Calculated properties

Al2CO (Pna21) by DFT-r2SCAN → NLO coefficient d<sub>powder</sub> 1.52 pm/V
AgCuAl<sub>2</sub>Se<sub>4</sub> (I-42m, tetragonal) by DFT-r2SCAN → NLO coefficient d<sub>powder</sub> 3.76 pm/V, largest second-harmonic generation d coefficient for all-parallel polarisations 5.13 pm/V, Miller δ 0.021 pm/V
Cu<sub>2</sub>BeSiSe<sub>4</sub> (I-42m, tetragonal) by DFT-r2SCAN → NLO coefficient d<sub>powder</sub> 0.99 pm/V, largest second-harmonic generation d coefficient for all-parallel polarisations 1.36 pm/V, Miller δ 0.003 pm/V
SrCaAl4O8 (Imm2) by DFT-r2SCAN → NLO coefficient d<sub>powder</sub> 0.42 pm/V, largest second-harmonic generation d coefficient for all-parallel polarisations 0.50 pm/V, Miller δ 0.065 pm/V
CuAl<sub>3</sub>As<sub>2</sub>Se<sub>2</sub> (P-4m2, tetragonal) by DFT-r2SCAN → NLO coefficient d<sub>powder</sub> 7.85 pm/V, largest second-harmonic generation d coefficient for all-parallel polarisations 10.7 pm/V, Miller δ 0.027 pm/V
sodium metagallate (NaGaO<sub>2</sub>) (Pna2<sub>1</sub>, orthorhombic) by DFT-r2SCAN → NLO coefficient d<sub>powder</sub> 0.19 pm/V, largest second-harmonic generation d coefficient for all-parallel polarisations 0.27 pm/V, Miller δ 0.027 pm/V
La<sub>2</sub>AgCuO<sub>2</sub>Te<sub>2</sub> (P-4m2, tetragonal) by DFT-r2SCAN → NLO coefficient d<sub>powder</sub> 0.53 pm/V, largest second-harmonic generation d coefficient for all-parallel polarisations 0.72 pm/V, Miller δ 0.002 pm/V